DFT results

| Compound | Space group | Case | Theory | Calculated band gap Eg [eV] | experiment |
|---|---|---|---|---|---|
| MgCdZn2O4(010) slab | Amm2 | 8.0 Å film | HSEsol | 0.65 | - |
| zincblende SnSi | - | - | PBE0@PBE | 1.59 | - |
| SnSi5(11-20) slab | P3m1 | 4.0 Å film, hydrogen-capped | PBEsol | 1.98 | - |
| InAlN2 | P3m1 | (11-20) surface, 6.6 Å film | PBE0@PBE | 2.87 | Al0.5In0.5N (alloy, wurtzite, P63mc): optical gap = 2.56 eV (film, sputtered on sapphire, degenerate n-type 10^20-10^21 cm-3, Burstein-Moss shifted) |